First-principles data

DLPNO-CCSD(T)/CBS//B3LYP-D4 plus ωB97M-V/SMD solvation run on aqueous reaction with reactants H2O and Hf(OH)(OSiH3)3 and products SiH3(OH) and Hf(OH)2(OSiH3)2, un-ionized molecules at 1 M in pure water, without explicit solvation (remark: checked against only a few measurements) finished: free energy of reaction ΔG_r (T = 25 °C) = 17.8 kJ/mol
PBE0-D3(BJ)/SMD//B3LYP-D4 run on aqueous cleavage of the Si-O bond of Si-OH at a corner of the cage Si4O6, whose other corners bear H (a cluster model of SiO2) by HF, 1 M etchant, 3 more waters treated explicitly, associative channel (remark: this method missed its lab check; the change with temperature is unreliable) finished: common logarithm of the transition-state theory (TST) rate per bond per second in 1 molar etchant at 80 °C = 4.6
PBEsol run on monoclinic (P21/c) HfO2 with Al on 3.12% of the cation sites, Y on 3.12% of the cation sites and compensating vacancies on 1.56% of the O sites, stress-free, one quasi-random Hf30AlYO63 cell (remark: not checked against measurements) finished: min(a_pc, b_pc, c_pc) = 5.107 Å, intermediate axis length of the pseudocubic unit cell = 5.171 Å, longest pseudocubic axis = 5.262 Å
optB88-vdW//rev-vdW-DF2 run on reaction MoH2Cp2* + O* → MoH2(Cp)* + cyclo[CH(O)CHCHCHCH]* on Mo(111) (remark: this method puts whole depositions too far uphill; an adsorbate's ring lies on the surface, and has nearly left its metal) finished: surface reaction energy ΔE, each adsorbate in its own cell = 0.83 eV